First-principles data

Task: estimate the r2SCAN+rVV10 result for orthorhombic CuMn₂Te₃Tl (Cmme).
Answer: density 6.58 g/cm³, formation energy with respect to competing phases 67 meV atom⁻¹ and cohesive energy 3.33 eV atom⁻¹

Q: What does r2SCAN give for cubic F₆NaRu (F-43m)?
A: The density is 3.26 g/cm³ and the cohesive energy is 3.82 eV atom⁻¹.

Q: What does PBE give for orthorhombic Au₄Ba₈Si₂Sr₅ (Immm)?
A: The density is 4.67 g/cm³, the formation energy with respect to competing phases is 69 meV atom⁻¹, the cohesive energy is 2.74 eV atom⁻¹ and the DOS at EF is 0.82 per eV per atom.

Q: What does r2SCAN+rVV10 give for CdGa4Sb4Te (Cm)?
A: The density is 5.64 g/cm³, the formation energy with respect to competing phases is 31 meV atom⁻¹ and the cohesive energy is 2.95 eV atom⁻¹.

Q: What does r2SCAN give for orthorhombic AsCo₆Mn₃Sn₂ (Cmmm)?
A: The density is 9.07 g/cm³, the formation energy with respect to competing phases is 5 meV atom⁻¹, the cohesive energy is 4.12 eV atom⁻¹ and the DOS at EF is 0.28 per eV per atom.

Q: What does r2SCAN+rVV10 give for hexagonal ordered Hf₀.₅Zr₀.₅Br₂ (P-6m2)?
A: The density is 6.67 g/cm³, the formation energy with respect to competing phases is 23 meV atom⁻¹ and the cohesive energy is 4.52 eV atom⁻¹.

Q: What does r2SCAN+rVV10 give for rhombohedral InSe₃Y (R3m)?
A: The density is 5.12 g/cm³, the formation energy with respect to competing phases is 26 meV atom⁻¹ and the cohesive energy is 4.43 eV atom⁻¹.

Task: estimate the r2SCAN result for monoclinic Ge₄Ta₃Yb₂ (P2₁/c).
Answer: density 11.83 g/cm³, formation energy with respect to competing phases -25 meV atom⁻¹, cohesive energy 5.43 eV atom⁻¹ and DOS at EF 0.69 per eV per atom

Q: What does r2SCAN give for ScCo2Ge2 (I4/mmm)?
A: The density is 7.05 g/cm³, the cohesive energy is 4.70 eV atom⁻¹ and the DOS at EF is 0.44 per eV per atom.

Q: What does r2SCAN+U give for orthorhombic Co₂Cs₂O₅ (Cccm)?
A: The density is 4.17 g/cm³.

Experiment gives F6KNaTh (P-3) a density of 4.987 g/cm³ (X-ray density, X-ray diffraction).
Task: estimate the r2SCAN+rVV10 result for trigonal F₆KNaTh (P-3).
Answer: density 5.15 g/cm³, formation energy with respect to competing phases -4 meV atom⁻¹ and cohesive energy 5.43 eV atom⁻¹

Experimentally, BCl3 (hexagonal, P63) has a density of 1.8 g/cm³ (calculated from unit cell).
Q: What does r2SCAN+rVV10 give for hexagonal boron(III) chloride (P6₃/m) (spin-unpolarized)?
A: The density is 1.96 g/cm³ and the cohesive energy is 3.73 eV atom⁻¹.

Task: estimate the r2SCAN result for tetragonal AuCl₂CsI (I4/mmm).
Answer: density 4.85 g/cm³ and formation energy with respect to competing phases 37 meV atom⁻¹

Q: What does r2SCAN give for tetragonal As₂Li₂RhV (P-4m2)?
A: The density is 5.38 g/cm³, the formation energy with respect to competing phases is 18 meV atom⁻¹, the cohesive energy is 3.87 eV atom⁻¹ and the DOS at EF is 0.52 per eV per atom.

Q: What does PBEsol give for AgPd3O4 (Pm-3n)?
A: The density is 8.79 g/cm³ and the DOS at EF is 0.84 per eV per atom.

Q: What does r2SCAN+U give for rhombohedral Cl₆MnZr (R-3)?
A: The density is 3.00 g/cm³.